First-principles data

With PBEsol, we obtain for ZrNi2P2 (space group I4/mmm) a formation enthalpy of -0.97 eV atom⁻¹.

Calculations on Pt4GeTe5 (space group R-3m, No. 166) with rMS-RPBEl (remark: doubtful: it includes the strain energy of another functional's geometry) yield a formation enthalpy of -0.18 eV atom⁻¹.

With r2SCAN+rVV10, we obtain for Zr2TaS6 (space group C2/m, No. 12) a formation enthalpy of -1.64 eV atom⁻¹.

Calculations on Rh5Pt (space group Cmmm, No. 65) with AM05 (remark: doubtful: it includes the strain energy of another functional's geometry) yield a formation enthalpy of -0.01 eV atom⁻¹.

With PET-OMat-S (machine-learned potential), we obtain for PtZn2Sn (space group P63/mmc, No. 194) a formation enthalpy of -0.21 eV atom⁻¹.

With PBEsol, we obtain for SnPdTe3Se (space group P3m1) a formation enthalpy of -0.23 eV atom⁻¹.

With PET-OMat-S (machine-learned potential), we obtain for UCr2 (space group Fd-3m, No. 227) a formation enthalpy of 0.23 eV atom⁻¹.

With OFR2, we obtain for Au2HfSSe2 (space group C2/m, No. 12) a formation enthalpy of -0.65 eV atom⁻¹.

Calculations on Ti2Cu3Ni (space group Cmmm, No. 65) with BEEF-vdW yield a formation enthalpy of -0.01 eV atom⁻¹.

With LDA, we obtain for CuIn3 (space group P63/mmc, No. 194) (remark: doubtful: it includes the strain energy of another functional's geometry) a formation enthalpy of 0.18 eV atom⁻¹.

With MACE-MPA-0 (machine-learned potential), we obtain for BaNdPt4 (space group F-43m, No. 216) a formation enthalpy of -0.84 eV atom⁻¹.

With PET-OMat-S (machine-learned potential), we obtain for FeCu3Ni3 (space group I4mm, No. 107) a formation enthalpy of 0.03 eV atom⁻¹.